DFT results

triclinic C19H14NOPS (P-1) / r²SCAN+rVV10 / principal EFG component Vzz at the P site: 2.86 ×10²¹ V/m² / EFG asymmetry parameter η at the P site: 0.61 / principal EFG component Vzz at the O site: 8.14 ×10²¹ V/m² / EFG asymmetry parameter η at the O site: 0.12 / magnitude of CQ(O): 5.04 MHz / highest NQR transition frequency for O: 1.51 MHz
double perovskite La2MgZrO6 / r2SCAN meta-GGA / valence-band separation Ev1 − Ev2: 0.00 eV
NiCu3Ga (Cmcm) / r2SCAN meta-GGA / number of 4p electrons per gallium atom in filled states: 2.7 / mean energy of the filled gallium 4p states measured from the Fermi level: -4.06 eV
orthorhombic Nd3Bi7 (Immm) / r²SCAN+rVV10 (remark: 4f levels left out) / calculated energy band gap: 0.00 eV
KCN4HO5 (Cc) / r2SCAN meta-GGA / mean Bader atomic volume of potassium: 19.7 Å3 / mean Bader atomic volume of carbon: 4.4 Å3 / mean Bader atomic volume of nitrogen: 9.8 Å3 / mean Bader atomic volume of hydrogen: 2.3 Å3 / mean Bader atomic volume of oxygen: 15.9 Å3
orthorhombic VNiPt4 (Cmmm) / r2SCAN meta-GGA / C11: 334 GPa / C12: 192 GPa / C13: 224 GPa / C22: 348 GPa / C23: 195 GPa / C33: 355 GPa
monoclinic CePuO5 (C2/c) / r2SCAN meta-GGA / energy above the convex hull: 128 meV atom⁻¹ / cohesive energy of the solid: 6.07 eV per atom / density: 6.90 g/cm3 / heat of formation with spin-orbit effects included: -3.077 eV per atom
monoclinic NaTlW2O8 (P2/c) / r2SCAN meta-GGA / principal EFG component Vzz at the Na site: -0.59 ×10²¹ V/m² / EFG asymmetry parameter η at the Na site: 0.21 / magnitude of CQ(Na): 1.48 MHz / highest NQR transition frequency for Na: 0.747 MHz / principal EFG component Vzz at the Tl site: -15.4 ×10²¹ V/m² / EFG asymmetry parameter η at the Tl site: 0.99
tetragonal YRu2RhC (P4/mmm) / r2SCAN meta-GGA / bulk modulus B: 226 GPa
monoclinic Bi2TeO5 (P21/c) / r2SCAN meta-GGA / number of 6s electrons per bismuth atom in filled states: 1.8 / normalized first moment of the occupied Bi 6s projected density of states about the VBM: -8.43 eV / number of 6p electrons per bismuth atom in filled states: 1.4 / normalized first moment of the occupied Bi 6p projected density of states about the VBM: -3.84 eV / number of 5s electrons per tellurium atom in filled states: 1.3 / normalized first moment of the occupied Te 5s projected density of states about the VBM: -8.48 eV
rhombohedral BaMgAu2 (R-3m) / r2SCAN meta-GGA / number of 5p electrons per barium atom in filled states: 6.0 / mean energy of the filled barium 5p states measured from the Fermi level: -14.13 eV / number of 5d electrons per gold atom in filled states: 9.8 / mean energy of the filled gold 5d states measured from the Fermi level: -4.82 eV
orthorhombic V2Ir3Pt (Cmmm) / r2SCAN meta-GGA / density of states at the Fermi energy: 0.63 per eV per atom
tetragonal ZrTi2Al5 (I4/mmm) / r2SCAN meta-GGA / bulk modulus B: 115 GPa
Ca2IrZn2 (Immm) / r2SCAN meta-GGA / volume: 21.2 Å³ per atom
orthorhombic CaAu8Sn2 (Immm) / r2SCAN meta-GGA / reflectance at 450 nm: 65 % / reflectance at 550 nm: 71 % / reflectance at 633 nm: 72 % / reflectance at 650 nm: 72 %
cubic CuIn2 (Fm-3m) / r2SCAN meta-GGA / reflectance at 450 nm: 83 % / reflectance at 550 nm: 81 % / reflectance at 633 nm: 70 % / reflectance at 650 nm: 67 %